AgCd2AlSe4 (space group I-42m), (100) facet, thickness t = 6.0 Å / DFT (PBEsol) / computed direct band gap: 1.401 eV
Ca6S5 (space group C2/m), (010) surface, 6.0 Å film / GLLB-SC / computed direct band gap: 2.840 eV
Ti2Pd2InBi (space group I-42d) / sX-LDA / computed direct band gap: 0.205 eV
SrZnF4 (space group I41/a) / DFT (PBEsol) / computed direct band gap: 5.129 eV